interstitially incorporated O close to where the SiO2 film meets the 4H-SiC(1-100) substrate, depth of 0.1 Å in amorphous SiO2 from interface 2, 3 Si neighbor(s) in charge state +2, 2 Si neighbor(s) in charge state -2 | HISS (remark: one site in one model; shallow levels aren't counted; includes a wider rearrangement of the stack; its rebonding leaves an atom further out short of a bond; the defect moves or rebonds away from this site; its depth differs with its charge) | stable charge with the Fermi level at the VBM of 4H-SiC: 2 e | stable charge with the Fermi level at the CBM of 4H-SiC: -2 e